First-principles data

According to GFN1-xTB (tight binding), a Nb-on-Si substitution (site 2 of 4) in 8H-silicon carbide (space group P63mc, No. 186) (4.17% Nb doping) (remark: doubtful) has a calculated widest gap in the density of states around EF of 0.808 eV. Experiment gives undoped SiC (8H, P63mc) a band gap of 2.86 eV (indirect, exciton gap).